SevenNet-l3i5 (machine-learned potential) run on Hg3SSeTe (P3m1) finished: cell volume per atom = 31.6 Å³/atom